Crystal  Symmetry  Case  experiment  Theory  Remark  Surface energy [J/m²]
(112̄0)-oriented rhombohedral Ce₂NAs surface  R3̄m, no. 166  film thickness 5.6 Å  -  DFT-PBEsol  -  1.34
CoNiSi4  Pmmn  (100) surface, 7.5 Å film  -  MACE-MPA-0 (machine-learned potential)  -  1.40
(101̄0)-oriented trigonal EuIn₂Bi₂ surface  P3̄m1, no. 164  film thickness 13.9 Å  -  DFT-PBEsol  -  0.55
(001)-oriented B20 chromium monosilicide surface  -  film thickness 4.5 Å  -  DFT (r2SCAN)  doubtful  1.89
(001)-oriented orthorhombic Nb₃N₅ surface  Cmcm, no. 63  film thickness 5.2 Å  -  DFT-PBE  -  1.48
LaYO3  P3m1  (11-20) surface, 5.7 Å film  -  DFT-PBE  -  1.13
(001)-oriented B20 RuGe surface  P2₁3, no. 198  film thickness 7.3 Å  -  SevenNet-0 (machine-learned potential)  -  1.18
zinc-blende ZnS  F-43m  (110) surface, 5.7 Å film  -  Stillinger-Weber (force field)  -  1.19
(001)-oriented monoclinic TiW surface  P2₁/m, no. 11  film thickness 15.4 Å  -  DFT-PBEsol  -  2.53
(010)-oriented orthorhombic MgZnO₂ surface  Pmc2₁, no. 26  film thickness 11.2 Å  -  DFT (r2SCAN)  doubtful: it includes the strain energy of another functional's geometry  1.42
(112̄0)-oriented δ-tungsten mononitride surface  -  film thickness 7.1 Å  -  DFT-PBEsol  -  2.16
(112̄0)-oriented trigonal NbWMo surface  P3m1, no. 156  film thickness 11.2 Å  -  revPBE  doubtful: it includes the strain energy of another functional's geometry  2.62
(100)-oriented orthorhombic SnSiO₄ surface  Pmn2₁, no. 31  film thickness 7.4 Å  -  MACE-MPA-0 (machine-learned potential)  -  1.35
LuN  Fm-3m  (001) surface, 14.1 Å film  -  TPSS  doubtful: it includes the strain energy of another functional's geometry  1.23
Ga3As2Sb  Imm2  (010) surface, 18.5 Å film  -  revTPSS  doubtful: it includes the strain energy of another functional's geometry  0.61
(110)-oriented orthorhombic barium zinc fluoride surface  Cmc2₁, no. 36  film thickness 8.0 Å  -  DFT (r2SCAN)  doubtful: it includes the strain energy of another functional's geometry  0.60
(010)-oriented orthorhombic tantala surface  Pmmn, no. 59  film thickness 19.7 Å  -  DFT-PBE  -  0.60
In3AlGa2P3As3  P31m  (10-10) surface, 18.5 Å film  -  DFT-PBE  -  0.34
(112̄0)-oriented rhombohedral Y₂GaInN₄ surface  R3̄m, no. 166  film thickness 5.0 Å  -  DFT (r2SCAN)  -  2.03
Ti2Ga  P63/mmc  (10-10) surface, 3.9 Å film  -  DFT-PBEsol  -  2.32
(110)-oriented tetragonal InAlN₂ surface  I4̄2d, no. 122  film thickness 6.6 Å  -  BLYP  doubtful: it includes the strain energy of another functional's geometry  1.58
(112̄0)-oriented rhombohedral MgZnTe₂ surface  R3m, no. 160  film thickness 8.8 Å  -  PBEsol+D3  doubtful: it includes the strain energy of another functional's geometry  0.50
(110)-oriented orthorhombic FeCoB surface  Fmmm, no. 69  film thickness 3.6 Å  -  MACE-MPA-0 (machine-learned potential)  -  2.62
(110)-oriented zincblende gallium arsenide surface  -  film thickness 12.2 Å  surface energy = 0.86 J/m² (zinc-blende, (110) face)  DFT (LDA)  -  0.81